| formula | symmetry | system | functional | result |
|---|---|---|---|---|
| SrP | P-6m2, #187 | at the lattice parameters of CaP | DFT (PBEsol) | mean NN distance 2.629 Å; mean bond length between the Sr site and its 6 nearest neighbours 2.906 Å |
| LiAuAs2 | C2/m, #12 | at the lattice parameters of LiAuP2 | r2SCAN meta-GGA | mean NN distance 2.426 Å; mean bond length between the As site and its 6 nearest neighbours 2.529 Å |
| IrSnTe | P21/c, #14 | at the lattice parameters of IrSnSe | r2SCAN meta-GGA | mean NN distance 2.558 Å; mean bond length between the Te site and its 4 nearest neighbours 2.608 Å |
| Rb2CdBr4 | I4/mmm, #139 | at the lattice parameters of Rb2CrBr4 | r2SCAN meta-GGA | mean NN distance 2.865 Å; mean bond length between the Cd site and its 6 nearest neighbours 2.695 Å |